A B interstitial defect in baddeleyite-type hafnium(IV) oxide (total magnetic moment 0 μB for q = +3 and 1 μB for q = +2, metastable configuration at q = +3) was studied in DD-r2SCAN (remark: one charge is never the lowest (negative U); the host also self-traps holes; such values missed their lab check), where its emission width at 0 K (hole capture at charge +2) equals 0.73 eV.